Computed values

Within r²SCAN, a Cd substitutional on Si in Hf$_{2}$Si [I4/mcm, #140] (dopant: Cd, 12.5%) is found to have a unit-cell parameter a of 6.604 angstrom, a lattice constant c of 5.212 angstrom, a mean distance between the dopant and its 10 nearest neighbours of 2.836 angstrom and a relative variation of the volume per atom of 2.241 %.
A Cr substitutional on Si in A15 V$_{3}$Si [Pm-3n, #223] (1 out of 8) was studied in r²SCAN, where its unit-cell parameter a equals 4.679 angstrom, its mean distance between the dopant and its 12 nearest neighbours equals 2.611 angstrom and its relative variation of the volume per atom equals -0.220 %.
Fr₂RbBiF₆ [Fm-3m] was studied in r²SCAN, where its unit-cell parameter a equals 9.853 angstrom.
Within r²SCAN, MoWC$_{2}$ [Imm2, #44] is found to have a unit-cell parameter a of 2.911 angstrom, a cell parameter along the b axis of 11.31 angstrom and a lattice constant c of 5.043 angstrom.
A Se substitutional on Cl (site 1 of 3) in Zr$_{2}$BrCl$_{5}$ [Amm2, #38] (1 out of 20) was studied in r2SCAN+D3(BJ), where its unit-cell parameter a equals 6.080 angstrom, its cell parameter along the b axis equals 10.99 angstrom, its lattice constant c equals 6.544 angstrom, its mean distance between the dopant and its 2 nearest neighbours equals 2.556 angstrom and its relative variation of the volume per atom equals 0.173 %.
A Te substitutional on As (site 5 of 7) in GaIn$_{7}$PAs$_{7}$ [P1, #1] (1 out of 14) was studied in r²SCAN, where its unit-cell parameter a equals 4.329 angstrom, its lattice constant c equals 14.60 angstrom, its mean distance between the dopant and its 4 nearest neighbours equals 2.842 angstrom and its relative variation of the volume per atom equals 2.389 %.
Within r²SCAN, a Sn substitutional on In in a sheet of InS (1 out of 18) is found to have a unit-cell parameter a of 3.906 angstrom, a separation of the outermost nuclei along the surface normal of 5.224 angstrom, a mean distance between the dopant and its 4 nearest neighbours of 2.682 angstrom and a relative change in area per atom of 0.944 %.
A Rh substitutional on Ca in cubic CaSiO$_{3}$ perovskite (1 out of 8) was studied in GGA-PBEsol, where its unit-cell parameter a equals 3.570 angstrom, its mean distance between the dopant and its 12 nearest neighbours equals 2.536 angstrom and its relative variation of the volume per atom equals -0.034 %.
A Zr substitutional on Ta in Cu$_{2}$Ta [P6/mmm, #191] (1 out of 12) was studied in r²SCAN, where its unit-cell parameter a equals 4.249 angstrom, its lattice constant c equals 2.605 angstrom, its mean distance between the dopant and its 14 nearest neighbours equals 2.782 angstrom and its relative variation of the volume per atom equals 0.839 %.
Within r²SCAN, CaMg6Zn6 [P6/mmm] is found to have a unit-cell parameter a of 5.386 angstrom and a lattice constant c of 9.632 angstrom.
A Si substitutional on As (site 1 of 2) in Al$_{2}$Ga$_{2}$As$_{3}$Sb [Cmm2, #35] (1 out of 12) was studied in r²SCAN, where its unit-cell parameter a equals 8.193 angstrom, its cell parameter along the b axis equals 8.202 angstrom, its lattice constant c equals 5.792 angstrom, its mean distance between the dopant and its 4 nearest neighbours equals 2.427 angstrom and its relative variation of the volume per atom equals -0.093 %.
Al substituting for In in BaCu3InS4 [Ama2] (1 in 4) was studied in r²SCAN, where its unit-cell parameter a equals 10.52 angstrom, its cell parameter along the b axis equals 10.73 angstrom, its lattice constant c equals 6.632 angstrom, its mean distance between the dopant and its 4 nearest neighbours equals 2.283 angstrom and its relative variation of the volume per atom equals -1.422 %.